Computed values

Formula	Symmetry	Case	Theory	Theoretical widest gap in the density of states around E_F [eV]	Theoretical electronic gap between occupied and empty levels [eV]
triclinic In2Ga3AlP6	No. 1	neutral gallium-site vacancy (site 3 of 3), simulation box of 24 atoms	PBE+D3	0.753	0.000